First-principles data

Task: estimate the r²SCAN result for tetragonal RbZn4As3 (P4/mmm) (+0.75% biaxial strain in the (001) plane) (remark: without LO-TO splitting).
Answer: top optical phonon 229 cm-1

Task: estimate the PBE result for Mn4Te3Se (R-3m).
Answer: mean electron mass 0.25 m_e

Task: estimate the PBEsol result for Nb2S5 (I4/mmm).
Answer: volume 33.6 Å³/atom

Task: estimate the PET-OMAD-S (machine-learned potential) result for rhombohedral ordered Sn0.2Si0.8C (R3m).
Answer: energy of formation 0.04 eV/atom